Calculated properties

formula & case & theory & remark & reaction threshold energy from thermochemistry at 0 K [eV] \\
\hline
the gas-phase dissociative electron attachment e⁻ + AsMe2(OSiMe3) → AsMe2 + OSiMe3⁻ & - & CCSD(T)//ωB97X-D3(BJ) & not checked against measurements & 0.82 \\
gas-phase dissociative electron attachment e⁻ + La(OH)(OEt)2 → La(OH)(OEt) + OEt⁻ & - & PBE0-D3(BJ)//ωB97X-D3(BJ) & not checked against measurements & 2.92 \\
gas-phase dissociative ionization e⁻ + RuH(hfac)(CO)2 → Ru(hfac)(CO)2⁺ + H + 2 e⁻ & hfac: hexafluoroacetylacetonato & PBE0-D3(BJ)//ωB97X-D3(BJ) & not checked against measurements & 11.18 \\
the gas-phase ion-pair formation e⁻ + P(NMe2)2 → P(NMe2)⁻ + NMe2⁺ (rearranged) + e⁻ & - & ωB97M-V//ωB97X-D3(BJ) & not checked against measurements & 7.91 \\
the gas-phase dissociative electron attachment e⁻ + Ti(vinyl)(NMe2)3 → Ti(NMe2)3⁻ + C2H3 & - & B2GP-PLYP-D3(BJ)//ωB97X-D3(BJ) & not checked against measurements; a ground state's spin is unsure & 3.43 \\
gas-phase ion-pair formation e⁻ + Y(NMe2)3 → Y(NMe2)2⁺ + NMe2⁻ + e⁻ & - & B2GP-PLYP-D3(BJ)//ωB97X-D3(BJ) & not checked against measurements & 8.25 \\
dissociation of gas-phase SnCl4(NH3) on electron capture into neutral Cl and a loose fragment complex of overall formula SnCl3(NH3)⁻ & - & CCSD(T)//ωB97X-D3(BJ) & not checked against measurements & -0.22 \\
gas-phase dissociative ionization e⁻ + SnH(NMe2)2 → SnH(NMe2) + NMe2⁺ (rearranged) + 2 e⁻ & - & PBE0-D3(BJ)//ωB97X-D3(BJ) & not checked against measurements & 6.87 \\